DFT results

Calculations on a single Ru adatom on Cu(100) with Ag in a quarter of its top layer with transition-state theory on r²SCAN+rVV10 (remark: not checked against measurements; the adatom is metastable, as it's lower once it enters or rearranges the surface; the added element's arrangement is assumed; the prefactor is assumed, and may be tenfold off) yield an exchange rate per path with a surface atom at 25 °C of 340000 s⁻¹, an exchange rate per path with a surface atom at 100 °C of 9.1e+06 s⁻¹, an exchange rate per path with a surface atom at 250 °C of 3.9e+08 s⁻¹ and an exchange rate per path with a surface atom at 400 °C of 3.1e+09 s⁻¹.

With rev-vdW-DF2, we obtain for CCHCHC(C)CC/Ir(211) a minimum bond length from adsorbed-species carbon to surface iridium of 1.89 Å, a d_max(C-C) within the adsorbate of 1.44 Å and an adsorbate C–H bond length of 1.09 Å.

Calculations on aqueous [Ni(C6H5N3)(H2O)5]²⁺ (octahedral, triplet, ligand bound by 1 ring N, protonated at ring N; ligand, in any protonation state: benzotriazole) with B3LYP-D4/C-PCM with no outer waters yield a Ni–N(ring) distance of 2.052 Å, a d_min(Ni–OH2) of 2.096 Å and a length of the longest nickel–water bond of 2.103 Å.

Calculations on gaseous CH2NHMe (name: methylaminomethyl radical) with B2GP-PLYP-D3(BJ)//ωB97X-D3(BJ) yield an adiabatic IE of 5.79 eV.

With r²SCAN molecular dynamics, we obtain for one impact of a neutral 25 eV Ar atom on monolayer of MoS2 (incident along the normal, on a line that passes 0.98 Å from S at the top and 1.12 Å from Mo 1.6 Å below the top, slab at 0 K, depths below the host's highest atom, negative above it) (remark: one trajectory, not a mean) a projectile kinetic energy at 72 fs of 1.45 eV, a projectile kinetic energy at 92.3 fs of 2.72 eV, a projectile kinetic energy at 109.3 fs of 3.46 eV, a projectile kinetic energy at 140 fs of 3.84 eV and a projectile kinetic energy at 155.1 fs of 3.84 eV.

With GGA-PBEsol, we obtain for an adsorbed molybdenum atom on the (211) facet of bcc molybdenum (in a larger cell of 165 sites, ideal cut) (remark: the same calculation in r2SCAN missed its lab check) an Em (∥ [-111]) of 0.66 eV and a migration energy Em for motion across [-111] of 1.24 eV.

With r²SCAN, we obtain for a Zn atom (neighbours O at 1.90, 1.92 and 2.00 Å; nearest metal Ga at 2.63 Å; 4.88 Å from the defect) at an O vacancy holding one H (charge 0; as H on metal; the missing O was bonded to 1 Ga and 2 Zn; nearest metals Zn at 1.5 Å, Zn at 2.1 Å, Ga at 2.7 Å, Ga at 3.0 Å and Ga at 3.4 Å) in amorphous Ga-Zn oxide (Ga:Zn = 1:1) (remark: not checked against measurements; a learned potential made the glass; the isotropic part lacks core polarization; this form is never the stable one in HSE06) a ⁶⁷Zn Fermi contact coupling constant of 169 MHz, a ⁶⁷Zn hyperfine coupling Axx (smallest-magnitude principal value) of 154 MHz, a ⁶⁷Zn HFC tensor principal value of intermediate magnitude of 159 MHz and a principal ⁶⁷Zn HFCC (largest in magnitude) of 192 MHz.

Calculations on the gas-phase dissociative electron attachment e⁻ + C2HF → C2H⁻ + F (parent molecule: fluoroacetylene) with B2GP-PLYP-D3(BJ)//ωB97X-D3(BJ) (remark: not checked against measurements) yield an Eth (thermochemical, 0 K) of 2.58 eV.

With HSE, we obtain for a Cu dopant on a Hf site (CuHf) in monoclinic hafnia (No. 14) (net spin 1 μB at charge 0 and 2 μB at charge -1, in a metastable form at charge -1) (remark: the same atoms are lower as another defect) a mass-weighted displacement ΔQ between charge states 0 and -1 of 2.24 amu^½ Å and a ΔR_max between charge states 0 and -1 of 0.16 Å.

With scalar-relativistic r²SCAN, we obtain for an isolated neutral Te–Au atom pair (lowest electronic state found, relative to the separate atoms) (remark: not checked against measurements) an energy relative to the separated atoms at R = 0.9 Å of 535.1 eV, an energy relative to the separated atoms at R = 1 Å of 339.7 eV, an energy relative to the separated atoms at R = 1.1 Å of 216.9 eV, an energy relative to the separated atoms at R = 1.2 Å of 139.1 eV, an energy relative to the separated atoms at R = 1.3 Å of 88.86 eV and an energy relative to the separated atoms at R = 1.4 Å of 56.23 eV.

With PBEsol on HSE06 geometries, we obtain for the Mg–vacancy complex (MgGa–VN) in hexagonal gallium nitride (charge +1, spin 1/2, about Cs symmetry, nucleus: Mg with 3 N at 1.99 to 2.01 Å, part of the defect, 3.44 Å from the atom with the most spin) (remark: this charge is never the stable one) a magnesium-25 quadrupole coupling constant eQV_zz/h of 25.3 MHz and a site spin magnetisation (Voronoi-cell integration) of 0.108 electrons.

Calculations on one Pt atom on free-standing graphene with a single C vacancy whose 3 rim atoms are replaced by N with HSE06+rVV10 on r²SCAN+rVV10 geometries (remark: the same calculation in r2SCAN+rVV10 missed its lab check) yield an E_ads at the most favorable site, referenced to the isolated atom, positive for binding of 2.98 eV, a ΔETS for atom permeation, referenced to the gas-phase atom of -0.70 eV, a relative energy of the deepest site (zero: adatom on pristine sheet) of -1.39 eV and an energy difference between the penetration transition state and an adatom on the pristine sheet, positive if the transition state is higher of 0.90 eV.

With TASK on r²SCAN geometries, we obtain for crystalline germanium (Fd-3m) with 8.1×10²⁰ cm⁻³ of boron impurities occupying 1.85% of the lattice sites (periodic array of neutral dopants, at the undoped r2SCAN lattice, no spin-orbit coupling, conduction band edge taken at L) (remark: not checked against measurements) a band velocity at EF normalised to the undoped value after correction for band folding by the dopant array of 0.99, an unfolded spectral weight at the Fermi wave vector kF of 99 %, a B-projected weight of the band at EF of 1.4 % and a host band weight on the substitution site before doping (at the Fermi surface) of 1.9 %.

With TASK on r²SCAN geometries, we obtain for ZnO (P63mc) with S on 6.25% of the O sites (2.6×10²¹ cm⁻³) (periodic array of neutral dopants, at the undoped r2SCAN lattice, no spin-orbit coupling) (remark: not checked against measurements) a doping-induced valence band edge shift (aligned at the host cores) of 0.311 eV, a spectral weight retained by the valence band edge of 58 %, a proportion of the VBM wavefunction residing on S of 20 %, a doping-induced conduction band edge shift (aligned at the host cores) of 0.183 eV, a CBM spectral weight of 93 % and a CBM weight on S of 2.5 %.

Calculations on H transfer from adsorbed SiH2Cl2 to the surface, leaving adsorbed SiHCl2, on Si-terminated C54-TiSi2(111) already bearing 3.7 N(CH3)2 per square nanometer (1.36 nm² cell) with rev-vdW-DF2 (remark: this method missed its lab check on clean surfaces' barriers; an adsorbed state may be short-lived; it may split as it lands; the layer rearranges into a higher form than its reference, and a lower one may exist) yield an activation energy from the adsorbed reactant of 0.37 eV.

With GGA-PBEsol, we obtain for the band of the antisymmetric C-H stretch of CH3 bonded to Si (6 modes per cell) at the reacting site after the step O-H* + SiMe3(OEt) → O-SiMe3* + EtOH on amorphous SiO2 with 4.1 OH per nm² (1.5 nm² cell) (remark: not checked against measurements; one small patch, and a learned potential made the glass; the product may have lower forms; rough, from few k-points) a sum of the two in-plane components of the infrared intensity per cell of 17 km/mol.

With RPBE//r²SCAN+rVV10, we obtain for the reaction C6H6N* + H2 → aniline + H* at a full inhibitor layer of aniline (bound by aniline → C6H6N* + ½ H2; 2.0 per nm²) on bare W(110) (1.48 nm² cell) (remark: r2SCAN+rVV10 missed its lab check on layers' densities and losses; a barrierless path may exist; includes a rearrangement of the surface; the adsorbed molecule has a nearly broken bond; the saddle covers only part of the step) an activation energy from the adsorbed state of 0.19 eV.

With B2GP-PLYP-D3(BJ)//ωB97X-D3(BJ), we obtain for the Br⁻ + CH2Br⁺ ion-pair channel of gas-phase CH2Br2 under electron impact (remark: not checked against measurements) an Eth (thermochemical, 0 K) of 8.02 eV.

With TASK on r²SCAN+rVV10 geometries, we obtain for the short-circuited Ti(0001)/Pca2_1-ZrO2(001)/Ti(0001) heterostructure (8 cation planes thick, hcp Ti strained to fit the film, abrupt single-domain model, polarization counted from cubic fluorite) (remark: the same calculation in HSE06 missed its lab check; the film became distorted at an interface) an electron injection barrier at the electrode from which the polarization points away of 0.83 eV, an electron Schottky barrier height with polarization pointing toward the interface of 0.69 eV, a p-type SBH (polarization away from the interface) of 4.27 eV and a Φp (P pointing toward the interface) of 4.41 eV.

With PBEsol on r²SCAN geometries, we obtain for molybdenum interstitial in amorphous AlN (charge +2, Fermi level at mid-gap, mean over cells' lowest sites) (remark: not checked against measurements; a learned potential made the glass) a dissolution energy relative to bulk Mo of 3.34 eV and a dissolution energy with respect to a free Mo atom of -3.78 eV.

Calculations on gaseous TiF2(NMe2)⁻ (triplet, anion of: (dimethylamido)difluorotitanium) with ωB97M-V//ωB97X-D3(BJ) (remark: a ground state's spin is unsure) yield a singlet–triplet electronic energy gap (ES − ET) of -0.01 eV.

Calculations on the removal of one surface atom as AlCl(g) on initially bare Al(111), after adsorbing 14.5 Cl per nm² (0.83 nm² cell) with RPBE//r²SCAN+rVV10 (remark: not checked against measurements; a rebuilt layer, which a real surface needn't reach; an upper bound) yield an E_removal (easiest site found, any ligands from the surface) of 1.87 eV.

With PBE0-D3(BJ)//ωB97X-D3(BJ), we obtain for the gas-phase dissociative ionization e⁻ + NEt3 → CH3CH2N(CH2CH2)CH2CH3 + H⁺ + 2 e⁻ (parent molecule: triethylamine) an Eth (thermochemical, 0 K) of 17.75 eV.

Calculations on a Pca2_1 ZrO2 (010) slab in vacuum (6 cation layers) (polar axis c, with 1 × (O replaced by NH) on each face per 27 Å² cell) with r²SCAN+rVV10 (remark: not checked against measurements) yield a film-center polar displacement along the bulk polar direction divided by the bulk polar displacement of 90 %, a modulus of the in-plane polar displacement uIP (cations relative to anions, slab centre) of 0.267 Å and a magnitude of the cation off-centring relative to the anions, perpendicular to the surface, at the centre of the film of 0.000 Å.

With LAK on r²SCAN geometries, we obtain for a Ga atom (neighbours O at 1.82, 1.82 and 1.91 Å; nearest metal Ga at 3.13 Å; 1.73 Å from the defect) with the most spin in its sphere at an O vacancy (charge +1; the missing O was bonded to 3 Ga; nearest metals Ga at 1.7 Å, Ga at 2.0 Å, Ga at 2.1 Å, Ga at 2.8 Å and Ga at 3.4 Å) in a-In–Ga–Zn–O with cation ratio In:Ga:Zn = 1:4:1 (remark: a learned potential made the glass; this form is never the stable one in HSE06) a spin-up minus spin-down s-electron count in the atomic PAW sphere of 0.105 electrons, a p-electron spin moment of the atom within its PAW sphere of 0.115 electrons and an atomic d spin population ρd within the PAW radius of 0.005 electrons.

With r²SCAN+rVV10, we obtain for one Ar atom in organosilicate glass (SiCOH) with CH2 as a quarter of its bridges (modelled as Si32C16O48H32) (at one cell's bottleneck, in a ring of 8 Si, 3 C and 5 O atoms, centred 1.76 Å from the nearest atom of the undisturbed glass, closest contact Ar to H 2.32 Å, at the transition state) (remark: the glass is a bond-switching model) a guest harm. vib. freq. (highest, glass fixed) of 200 cm^-1 and a 2nd highest harmonic frequency of the guest (host atoms fixed) of 130 cm^-1.

Calculations on the gas-phase dissociation PhOMe⁺ → C7H7O⁺ (SMILES [CH2]Oc1ccccc1) + H (parent molecule: anisole) with ωB97M-V//ωB97X-D3(BJ) (remark: not checked against measurements) yield a 0 K dissociation energy of 2.91 eV.

Calculations on monoclinic (P21/c) HfO2 with Sc on 6.25% of cation sites and F on 3.12% of anion sites (stress-free, one quasi-random Hf30Sc2O62F2 cell) with HSE06 on r²SCAN+rVV10 geometries (remark: not checked against measurements) yield a top of the occupied states relative to that of the polar Pca2_1 phase, anion-aligned of 0.02 eV and a conduction band minimum relative to that of the polar Pca21 phase (aligned at the anions) of -0.32 eV.

Calculations on the etch step (*Si)2SiBr2 + HBr(g) → (*Si)SiBr3 + *SiH (HBr breaking the Si-Si back bond; once the site has reacted with 1 HBr) on Si(100)-(2×1), with one Br on each dimer atom (1.18 nm² cell) with transition-state theory on r²SCAN+rVV10 (remark: this method missed its lab check on barriers; a lower path may exist; includes the strain of a crowded layer) yield a common logarithm of the reaction frequency per free site in s⁻¹ at 25 °C, gas supplied at 1 Torr of -25.3, a common logarithm of the reaction frequency per free site in s⁻¹ at 250 °C, gas supplied at 1 Torr of -13.5, a common logarithm of the reaction frequency per free site in s⁻¹ at 600 °C, gas supplied at 1 Torr of -7.1, a log10(k/s⁻¹) from the adsorbed state at 25 °C of -19.7 and a log10(k/s⁻¹) from the adsorbed state at 250 °C of -6.5.

Calculations on gaseous AlMe3 (name: trimethylaluminium (TMA)) with binary-encounter-Bethe (BEB) theory on Hartree-Fock orbitals with an ωB97M-V threshold (remark: not checked against measurements) yield a Maxwellian electron-impact ionization rate coefficient at Te = 2 eV of 3.4e-16 m³/s, a Maxwellian electron-impact ionization rate coefficient at Te = 3 eV of 2.8e-15 m³/s, a Maxwellian electron-impact ionization rate coefficient at Te = 5 eV of 1.8e-14 m³/s and a Maxwellian electron-impact ionization rate coefficient at Te = 10 eV of 9.1e-14 m³/s.

With HSE06-D3(BJ)//r²SCAN+rVV10, we obtain for the ligand transfer F* + HCl → Cl* + HF, which hands Cl to a top Zn atom (originally bonded to 4 F and 1 O) on fluorinated w-ZnO(10-10) (11.9 F/nm²) (1.34 nm² cell) (remark: r2SCAN+rVV10 missed its lab check on barriers; includes a rearrangement after desorption; the surface is metastable, as it has a lower form) an effective barrier including desorption, defined as the largest rise from any state to a later state of 0.11 eV.

With r²SCAN, we obtain for the fluorine-on-oxygen substitutional defect in InGaZnO4 (amorphous, low density, 4.75 g/cm³) (at an O site originally bonded to Ga at 1.86 Å, Zn at 1.96 Å, Zn at 2.00 Å, Zn at 2.07 Å, Fermi level at the conduction band minimum, against ½F2 and ½O2) (remark: a learned potential made the glass; not checked against measurements; one site in one model) a charged-state formation energy (q = +1) of -0.43 eV.